* Zr2N2O(100) [#139], 6.0 Å thick: DFT-PBEsol E_vac − E_VBM 4.6 eV
* CuIr2Zr [#123], Au_Ir defect, doped with 12.5% gold: hybrid DFT (HSE06) average DOS within approximately ±0.4 eV of the Fermi level 0.303 states/eV per atom
* Sn3Ge3STe5 [#1], neutral Vac_Sn defect (next to 6 Te), relative to the pure elements, supercell of 24 atoms: DFT (r2SCAN) energy of formation 0.7 eV
* anti-ThCr2Si2-type BiLa2O2, Li_Bi defect, 1 of 5 replaced: DFT (r2SCAN) average DOS within approximately ±0.4 eV of the Fermi level 0.176 states/eV per atom
* Pb7S3Se4 [#8], neutral Se_S defect (site 2 of 3), relative to the pure elements, supercell of 42 atoms: PET-OMAD-S (machine-learned potential) energy of formation 0.1 eV
* CuCaF5 [#15]: SOGGA11 (remark: not the ground state; doubtful: it includes the strain energy of another functional's geometry) E_f -2.2 eV per atom
* SrPd2In [P63/mmc]: DFT (r2SCAN) average DOS within approximately ±0.2 eV of the Fermi level 0.459 states/eV per atom
* Ni4CoFe5 [#123]: PBEsol+DMFT largest screened d-shell local moment in the paramagnetic phase 2.077 Bohr magnetons, largest instantaneous d-electron local moment 2.496 Bohr magnetons
* Ag2CuIn4 [C2/m], (110) surface, 8.1 Å film: HSE12s E_vac − E_F 4.0 eV
* CaSi2 [I41/amd], Hf substituting for Ca, 1 in 10: mBEEF average DOS within approximately ±0.4 eV of the Fermi level 0.256 states/eV per atom
* ordered PdGe0.5Si0.5(110) [#99], 14.5 Å thick: DFT-PBEsol average DOS within approximately ±0.2 eV of the Fermi level 0.237 states/eV per atom
* Sc2Mn2O7 [Fd-3m], Cr substituting for Mn, 1 in 8: r2SCAN+rVV10 total spin moment per cell 23 Bohr magnetons, maximum site-projected spin moment 2.674 Bohr magnetons
* Sb4Te3 [#12], I_Te defect (site 2 of 3), 1 of 18 replaced: r2SCAN+D3(BJ) substitution energy 0.0 eV
* WMoS3Te [Pm], neutral Mo-on-W antisite (next to 5 S and 1 Te), 24-atom cell: HSEsol calculated width of the largest electronic gap close to E_F 1.032 eV, calculated HOMO-LUMO gap 1.032 eV
* ZnCuNiRh [#216]: BLYP average DOS within approximately ±0.4 eV of the Fermi level 1.264 states/eV per atom
* SnInYBr6 [#149], neutral Vac_Br defect, relative to the pure elements, supercell of 27 atoms: r2SCAN+rVV10 energy of formation 3.3 eV
* InPt2MgBa [#119], Ge_In defect, 1 of 5 replaced: hybrid DFT (HSE06) average DOS within approximately ±0.4 eV of the Fermi level 0.406 states/eV per atom
* AlZnLa(110) [#12], 7.9 Å thick: BLYP average DOS within approximately ±0.2 eV of the Fermi level 0.847 states/eV per atom
* GaNiPt(100) [#12], 12.0 Å thick: DFT (r2SCAN) average DOS within approximately ±0.2 eV of the Fermi level 0.616 states/eV per atom
* Au2PtMg3(110) [#123], 11.2 Å thick: PET-OMAD-S (machine-learned potential) surface energy per unit area 1.0 J/m²
* orthorhombic WP2, Bi_W defect, 1 of 12 replaced: r2SCAN-L (remark: doubtful: it includes the strain energy of another functional's geometry) substitution energy 4.9 eV
* CrRu5 [P1]: DFT-PBEsol average DOS within approximately ±0.4 eV of the Fermi level 0.908 states/eV per atom
* AlZr3O [#63], neutral Vac_Al defect, cell size N_atoms = 30: DFT (r2SCAN) avg. 1NN radial relaxation around the defect (+ outward, − inward) -0.026 angstrom, maximum host-atom displacement Δr_max 0.080 angstrom
* Zn2AcPN4 [#121], neutral Vac_N defect, cell size N_atoms = 32: DFT (r2SCAN) maximum host-atom displacement Δr_max 0.141 angstrom
* Ti5Ni4Pd2Al [Imm2]: DFT (r2SCAN) net magnetization 0.2 μ_B/atom
* BeP2(001) [#92], 8.5 Å thick: MGGAC calculated VBM–CBM gap 1.9 eV
* AlIrMnNb(110) [#216], 4.3 Å thick: hybrid DFT (HSE06) (remark: doubtful) E_vac − E_F 4.4 eV
* SnIrLu(10-10) [#189], 12.9 Å thick: BEEF-vdW E_vac − E_F 3.9 eV
* Pb3GeSn8S8Te2Se2 [#8]: PET-MAD-S 1.6 (machine-learned potential) volume per atom 28 Å³ per atom
* AlRuBa2O6 [#225], neutral Vac_Ba defect, relative to the pure elements, supercell of 30 atoms: DFT-PBEsol (remark: not the ground state; doubtful: two programs disagree under PBEsol) energy of formation 7.3 eV
* Pd2BaGe [#194], neutral Vac_Ge defect, cell size N_atoms = 32: DFT (LDA) average DOS within approximately ±0.4 eV of the Fermi level 0.548 states/eV per atom
* V2Ti [#139]: MEAM (force field) (remark: doubtful: it relaxed to a cell whose proportions differ from the given one's by over 8%) volume per atom 15 Å³ per atom